First-principles data

IrMo₂ [Cmcm], in the Fe₂Ir lattice by DFT-PBEsol -> avg. NN distance rNN 2.463 angstrom, ⟨dNN⟩ (Mo site, 12-fold coordination) 2.527 angstrom
RbF [Fm3̄m], in the CsF lattice by DFT-PBEsol -> avg. NN distance rNN 2.974 angstrom, ⟨dNN⟩ (Rb site, 6-fold coordination) 2.974 angstrom
La2Sc4As2S [Cm], -2.4% biaxial strain in the (001) plane, other dimensions held by DFT (r2SCAN) -> avg. NN distance rNN 2.693 angstrom, shortest Sc–X distance (X in the first shell) 2.522 angstrom, d_max from Sc to its first coordination shell 2.994 angstrom
CoHfGe [Pnma], (001) biaxial strain, ε∥ = +2.4%, ε⊥ = 0 by DFT (r2SCAN) -> avg. NN distance rNN 2.518 angstrom, shortest Co–X distance (X in the first shell) 2.415 angstrom, d_max from Co to its first coordination shell 2.495 angstrom
Na₂AgCl₃ [P3̄m1], in the KNa₂Cl₃ lattice by DFT-PBEsol -> avg. NN distance rNN 2.886 angstrom, ⟨dNN⟩ (Ag site, 6-fold coordination) 2.822 angstrom
Ni5FeCo4 [P4/mmm], on the lattice of Mn5FeCo4 by DFT-PBEsol -> avg. NN distance rNN 2.418 angstrom, mean first-shell distance ⟨R⟩ for the Ni site 2.516 angstrom
InAl₅As₄Bi₂ [P3m1], in the InAl₅As₄Sb₂ lattice by DFT (r2SCAN) -> avg. NN distance rNN 2.522 angstrom, ⟨dNN⟩ (Bi site, 4-fold coordination) 2.698 angstrom
Sn₂GeCdSe₄ [Pm], in the Sn₂GeZnSe₄ lattice by r2SCAN+rVV10 -> avg. NN distance rNN 2.615 angstrom, ⟨dNN⟩ (Cd site, 4-fold coordination) 2.664 angstrom
InZr₂ [Cmcm], in the Ti₂In lattice by DFT-PBEsol -> avg. NN distance rNN 2.842 angstrom, ⟨dNN⟩ (Zr site, 12-fold coordination) 2.950 angstrom
C8O4S2 [Pnnm], on the lattice of C8O4Se2 by r2SCAN+D3(BJ) -> avg. NN distance rNN 1.324 angstrom, ⟨dNN⟩ (S site, 2-fold coordination) 1.728 angstrom
palmierite-type V₂Ba₃O₈, (0001) biaxial strain, ε∥ = +2%, ε⊥ = 0 by hybrid DFT (HSE06) -> avg. NN distance rNN 1.926 angstrom, shortest V–X distance (X in the first shell) 1.686 angstrom, d_max from V to its first coordination shell 1.716 angstrom
Ga₆Hf₁₀N [P3̄1m], sheared by +1.5% between the [112̄0] and [11̄00] axes by DFT (r2SCAN) -> avg. NN distance rNN 2.568 angstrom, shortest Ga–X distance (X in the first shell) 2.726 angstrom, d_max from Ga to its first coordination shell 3.477 angstrom
B₂PAs [I4̄2d], uniaxial ε_[001] = +1.6%, ε⊥ = 0 by hybrid DFT (HSE06) -> avg. NN distance rNN 1.997 angstrom, shortest P–X distance (X in the first shell) 1.972 angstrom, d_max from P to its first coordination shell 1.972 angstrom
BaCaTi2O6 [Pmm2], on the lattice of BaSrTi2O6 by hybrid DFT (HSE06) -> avg. NN distance rNN 2.012 angstrom, ⟨dNN⟩ (Ca site, 12-fold coordination) 2.794 angstrom
Pd₆PtCoSi₈ [Pm], in the CoPtNi₆Si₈ lattice by DFT-PBEsol -> avg. NN distance rNN 2.298 angstrom, ⟨dNN⟩ (Pd site, 10-fold coordination) 2.497 angstrom
NbRu4Al3 [Cmmm], +1.6% biaxial strain in the (100) plane, other dimensions held by DFT (r2SCAN) -> avg. NN distance rNN 2.639 angstrom, shortest Nb–X distance (X in the first shell) 2.685 angstrom, d_max from Nb to its first coordination shell 3.109 angstrom
AgRh₃Ir₂ [P3m1], in the Ir₂Co₃Ag lattice by DFT-PBEsol -> avg. NN distance rNN 2.587 angstrom, ⟨dNN⟩ (Rh site, 12-fold coordination) 2.623 angstrom
Al₄NPAs₂ [P3m1], in the Ga₄NPAs₂ lattice by DFT (r2SCAN) -> avg. NN distance rNN 2.226 angstrom, mean first-shell distance ⟨R⟩ for the Al site 2.309 angstrom
ordered Ga₀.₆₂₅Al₀.₃₇₅Bi [Amm2], in the Ga₅Al₃Sb₈ lattice by DFT (r2SCAN) -> avg. NN distance rNN 2.663 angstrom, ⟨dNN⟩ (Bi site, 4-fold coordination) 2.665 angstrom
SrO₂ [C2/c], sheared by +2.25% between the [010] and [001] axes by hybrid DFT (HSE06) -> avg. NN distance rNN 1.831 angstrom, shortest O–X distance (X in the first shell) 1.477 angstrom, d_max from O to its first coordination shell 1.478 angstrom
Fe₃Re₁₃ [Amm2], in the Mn₁₃Fe₃ lattice by DFT-PBEsol -> avg. NN distance rNN 2.391 angstrom, ⟨dNN⟩ (Re site, 12-fold coordination) 2.467 angstrom
ordered Ta₁.₅Nb₀.₅O₅ [P1], uniaxial ε_[100] = +3%, ε⊥ = 0 by DFT (r2SCAN) -> avg. NN distance rNN 1.891 angstrom, shortest O–X distance (X in the first shell) 1.805 angstrom, d_max from O to its first coordination shell 2.216 angstrom
CaLaScCu6 [P6/mmm], on the lattice of CaLaGdCu6 by DFT-PBEsol -> avg. NN distance rNN 2.612 angstrom, ⟨dNN⟩ (Sc site, 12-fold coordination) 3.013 angstrom
GeSb₃ [R3̄m], in the SnSb₃ lattice by DFT (r2SCAN) -> avg. NN distance rNN 2.783 angstrom, ⟨dNN⟩ (Ge site, 6-fold coordination) 3.152 angstrom